compound	space group	system	theory	remark	result
Al2Mg6Sr	No. 123	substitutional calcium impurity at the strontium site (Ca_Sr), site fraction 1/4	HSE06 hybrid DFT	-	density of states within about 0.4 eV of the Fermi level 0.341 states/eV per atom
F6MgMn2(0001) surface	No. 148	film thickness 5.1 Å	DFT (PBEsol)	-	surface energy 0.07 J/m²
As5BGa2In2(11-20) surface	No. 160	film thickness 8.0 Å	DFT (PBEsol)	-	electron affinity 4.15 eV
AgAl2MgSr(010) surface	No. 44	film thickness 4.5 Å	HSE12s	doubtful: it includes the strain energy of another functional's geometry	surface energy 0.80 J/m²